Relaxed structures from a DFT study of F on O's site next to Sc on Hf's site in HfZrO4 (Pc); polar orthorhombic phase, Hf and Zr in alternate (001) planes, on the O site with 2 Hf and 1 Zr at a mean 2.11 Å

They can include metastable forms, forms that only their symmetry keeps from distorting, and reference structures, such as a clean host or a free molecule. Many lattices were held, and may come from another functional. Learned potentials proposed many of the starting structures, and made any amorphous part.

A supercell with the defect (1 F, 23 Hf, 95 O, 1 Sc and 24 Zr atoms, charge -1, net moment 1 μB), relaxed in HSE06:
144
Lattice="-5.2731 -10.1022 5.0861 -5.25 5.0511 -10.1482 5.2808 -5.0511 -10.1641" pbc="T T T"
Zr -0.132 -1.122 -17.888
O -1.405 -4.894 -16.509
O -1.406 0.111 -16.469
F -0.712 -2.245 -15.919
Hf -2.419 -6.219 -15.222
Sc 0.274 -3.978 -15.157
Hf -2.507 -1.134 -15.184
O -3.81 -5.224 -13.966
O -1.184 0.169 -13.966
O -1.19 -4.896 -13.947
O -3.818 -0.172 -13.95
O -4.546 -7.905 -13.421
O -1.907 -7.238 -13.424
O -4.529 -2.859 -13.431
O 0.741 -2.873 -13.374
O -1.906 -2.181 -13.442
Zr -2.764 -8.907 -12.665
Zr -5.409 -6.239 -12.679
Zr -0.133 -6.231 -12.679
Zr -2.755 -3.878 -12.695
Zr 2.486 -3.867 -12.676
Zr -0.134 -1.207 -12.678
Zr -2.769 1.199 -12.669
O -4.018 -10.272 -11.415
O -1.393 -9.92 -11.406
O -4.027 -5.231 -11.404
O 1.24 -5.224 -11.403
O -1.395 -4.868 -11.4
O 3.893 -4.888 -11.41
O -4.036 -0.178 -11.406
O -1.403 0.179 -11.408
O -3.348 -7.898 -10.86
O -5.98 -7.27 -10.87
O -0.719 -7.248 -10.865
O -3.339 -2.853 -10.874
O -5.978 -2.212 -10.867
O -0.707 -2.2 -10.864
O -3.343 2.202 -10.874
O 1.935 -2.858 -10.848
Hf -2.456 -11.294 -10.159
Hf -5.073 -8.947 -10.149
Hf 0.189 -8.923 -10.144
Hf -2.442 -6.224 -10.141
Hf 2.879 -6.234 -10.11
Hf -5.066 -3.875 -10.135
Hf 0.199 -3.885 -10.142
Hf -2.443 -1.176 -10.141
Hf -5.07 1.177 -10.137
O -3.828 -10.292 -8.887
O -1.195 -9.922 -8.885
O -3.821 -5.235 -8.878
O 1.419 -5.25 -8.875
O -6.445 -4.881 -8.88
O -1.196 -4.869 -8.882
O 3.987 -4.696 -8.867
O -3.83 -0.197 -8.886
O -6.46 0.179 -8.889
O -1.189 0.178 -8.895
O -4.543 2.154 -8.362
O -1.919 -12.283 -8.344
O -4.558 -7.932 -8.344
O 0.7 -7.936 -8.333
O -7.184 -7.228 -8.335
O -1.927 -7.229 -8.34
O 3.337 -7.229 -8.338
O -4.556 -2.875 -8.334
O 0.71 -2.87 -8.345
O -7.183 -2.189 -8.345
O -1.922 -2.179 -8.344
Zr -0.156 -11.291 -7.61
Zr -2.782 -8.927 -7.608
Zr 2.487 -8.937 -7.616
Zr -5.409 -6.241 -7.6
Zr -0.152 -6.238 -7.611
Zr -8.046 -3.866 -7.595
Zr -2.786 -3.861 -7.597
Zr 2.473 -3.86 -7.604
Zr -5.411 -1.168 -7.586
Zr -0.15 -1.173 -7.62
Zr -2.815 1.198 -7.587
O -4.039 -10.284 -6.327
O 1.219 -10.269 -6.337
O -1.409 -9.918 -6.33
O -9.301 -5.249 -6.329
O -4.043 -5.241 -6.32
O 1.204 -5.222 -6.316
O -6.671 -4.871 -6.322
O -1.416 -4.872 -6.327
O -3.992 -0.238 -6.334
O -1.385 0.194 -6.335
O -0.72 -12.296 -5.79
O -3.348 -7.904 -5.795
O 1.95 -7.89 -5.795
O -5.987 -7.253 -5.792
O -0.708 -7.245 -5.788
O -3.341 -2.872 -5.783
O 1.918 -2.861 -5.773
O -8.621 -2.845 -5.8
O -5.977 -2.206 -5.781
O -0.717 -2.192 -5.816
O -3.369 2.208 -5.809
Hf 0.188 -13.987 -5.08
Hf -2.442 -11.279 -5.056
Hf -5.082 -8.927 -5.065
Hf 0.191 -8.92 -5.072
Hf -7.709 -6.224 -5.057
Hf -2.449 -6.226 -5.06
Hf -5.072 -3.874 -5.051
Hf 0.164 -3.855 -5.067
Hf -2.45 -1.168 -5.088
O -3.833 -10.271 -3.812
O -1.187 -9.905 -3.812
O -9.068 -5.176 -3.817
O -3.81 -5.224 -3.793
O -6.446 -4.879 -3.8
O -1.182 -4.881 -3.804
O -3.811 -0.21 -3.781
O -1.199 0.18 -3.812
O -4.559 -7.919 -3.269
O -7.195 -7.221 -3.257
O -1.926 -7.238 -3.267
O -4.562 -2.875 -3.251
O 0.715 -2.87 -3.282
O -1.923 -2.195 -3.316
O -1.959 -12.219 -3.224
Zr -2.786 -8.923 -2.526
Zr -5.418 -6.235 -2.516
Zr -0.164 -6.245 -2.517
Zr -2.776 -3.843 -2.503
Zr -0.164 -1.192 -2.543
O -4.039 -10.291 -1.256
O -1.43 -4.908 -1.255
O -1.41 -9.919 -1.247
O -4.053 -5.228 -1.24
O -0.767 -2.283 -0.831
O -3.363 -7.908 -0.723
O -5.99 -7.248 -0.706
O -3.366 -2.843 -0.701
Hf -2.451 -11.28 0.008
Hf -5.092 -8.931 0.01
Hf -2.463 -6.237 0.014
O -3.831 -10.277 1.261
O -3.844 -5.243 1.272
O -4.572 -7.925 1.81
